Calculated properties

PtZrS2Se2 in P3m1, #156, vanadium replacing Zr, site fraction 1/4; rev-vdW-DF2; substitution energy 2.52 eV
InSb in P3m1, #156, Sn_In, site fraction 1/18; DFT (PBEsol) (remark: doubtful); substitution energy 0.49 eV
GeSiO4 in Cmmm, #65, Bi_Ge, site fraction 1/4; PET-OMat-S (machine-learned potential); substitution energy 4.99 eV
FeNiCu in P3m1, Cr substituting for Fe, 1 in 9; MACE-MPA-0 (machine-learned potential); substitution energy 0.18 eV
InSc5N6 in P2/m, #10, C_N (site 3 of 4), site fraction 1/12; MACE-MPA-0+D3(BJ) (machine-learned potential); substitution energy 3.57 eV
Cs3La3Si2I4 in Cc, Ca substituting for La (site 1 of 3), 1 in 6; DFT (PBEsol) (remark: doubtful: it includes the strain energy of another functional's geometry); substitution energy 0.13 eV
NbTaK2O6 in C2, #5, Cl_O (site 1 of 5), site fraction 1/18; WC (remark: doubtful: it includes the strain energy of another functional's geometry); substitution energy 2.48 eV
Na3AsS4 in I-43m, #217, Ge_As, site fraction 1/4; DFT (PBE); substitution energy -0.02 eV
GeSi2 in P-3m1, #164, P_Ge, +1% biaxial strain in the (0001) plane (cubic {111}), 1 in 8 substituted; DFT (LDA) (remark: doubtful: it includes the strain energy of another functional's geometry); substitution energy 0.28 eV
TiZrS3Se in P3m1, #156, Cl_S (site 2 of 3), site fraction 1/12; rev-vdW-DF2; substitution energy -0.44 eV
InN in F-43m, C substituting for N, 1 in 16; LAK (remark: doubtful: it includes the strain energy of another functional's geometry); substitution energy 3.31 eV
Si6CGe5 in Cm, Sn substituting for Si (site 3 of 6), 1 in 18; DFT (r2SCAN) (remark: doubtful: it includes the strain energy of another functional's geometry); substitution energy 0.61 eV